DFT results

According to HISS, substitutional Cl at the O site in amorphous InGaZnO4 quenched at 3 K/ps (where the removed O had bonds to Ga (1.88 Å), Zn (2.02 and 2.10 Å) and In (2.29 Å)) (remark: a learned potential made the glass; not checked against measurements; one site in one model; includes a lasting rearrangement of the glass) has a transition level below conduction band (+1/-1) of -0.73 eV.